First-principles data

formula; symmetry; case; method; remark; electron affinity (EA) [eV]
alpha-NaVO3; C2/c; (001) surface, 11.1 Å film; hybrid DFT (HSE06); -; 3.32
CmCl3 (10-10); P6_3/m, No. 176; 6.4 Å film; DFT (r2SCAN); -; 4.37
Tl2MnSiSe4 (100); I-42m, No. 121; 4.0 Å film; DFT (PBEsol); not the ground state; 4.67
AgBi3O4Br2 (110); Amm2, No. 38; 7.8 Å film; vdW-DF2; -; 3.60
CaLaPTe (11-20); R3m, No. 160; 19.5 Å film; DFT (LDA); -; 3.57
wolframite indium orthotantalate (001); P2/c, No. 13; 5.2 Å film; HSEsol; -; 3.73
Zn2Ge3O8 (100); C2/m, No. 12; 4.8 Å film; HISS; -; 2.37
InGa3AlSb5 (010); Cm, No. 8; 8.8 Å film; BLYP; -; 3.45
Sb3AsS6; -; point defect Te_S (site 4 of 6) in a sheet, 1 in 18; DFT (LDA); -; 4.55
InGaTe2; P3m1, No. 156; isolated sheet, 1 layer; rev-vdW-DF2; doubtful; 4.22
Mn2SnS6; C2/m; sheet, 2 layers; DFT (LDA); -; 6.20
RhTeBr; P3m1, No. 156; isolated sheet, 1 layer; DFT (LDA); doubtful; 3.96
AcFBrI; -; point defect S_F in a sheet, 1 in 9; DFT (r2SCAN); doubtful; 5.77
Bi2Sb2S3Se3; Pmc2_1, No. 26; isolated sheet, 1 layer; rev-vdW-DF2; doubtful; 4.81
KFeCl4 (potassium tetrachloridoferrate(III)); P2_1/c, No. 14; (001) face, 14.6 Å film; hybrid DFT (HSE06); -; 4.94
CsK2AsO4 (100); I-42m, No. 121; 12.7 Å film; HSE03; -; 1.74
Sr3PbTe4 (110); P4/mmm, No. 123; 16.4 Å film; DFT (LDA); -; 3.29
orthorhombic calcium titanium trioxide (001); -; 10.7 Å film; DFT (LDA); -; 3.88
Mg2BN2Br; -; (010) slab, about 10 Å thick, with Al for the outermost B; HISS; -; 2.65
CaTiF6 (calcium fluorotitanate); Fm-3m, No. 225; (001) face, 12.3 Å film; DFT (PBEsol); -; 4.67
Cu2HfS2Se (001); C2/m, No. 12; 13.3 Å film; hybrid DFT (HSE06); -; 3.50
ReSeTe; -; sheet; hybrid DFT (HSE06); -; 3.62
CaMg2P2O8; P-3; (10-11) surface, 11.5 Å film; HISS; -; 1.47
Cd3ZnS3Se (010); Cm, No. 8; 8.1 Å film; optB88-vdW; -; 4.38